{"compound": "silicon(IV) oxide", "space_group": "P4_12_12, no. 92", "system": "tetragonal α-cristobalite, [110] tension, other five stress components relaxed", "method": "DFT-r2SCAN", "elastic modulus E in the small-strain limit [GPa]": 60}
{"compound": "scandium(III) nitride", "space_group": "Fm-3m, no. 225", "system": "under uniaxial tension along [110], all other stress components relaxed", "method": "DFT-r2SCAN", "elastic modulus E in the small-strain limit [GPa]": 407}
{"compound": "AlAs", "space_group": "F-43m", "system": "in compression along [111], other stresses relaxed", "method": "DFT-r2SCAN", "elastic modulus E in the small-strain limit [GPa]": 140}
{"compound": "zinc telluride", "space_group": "F-43m, no. 216", "system": "under uniaxial tension along [111], all other stress components relaxed", "method": "DFT-r2SCAN", "elastic modulus E in the small-strain limit [GPa]": 83}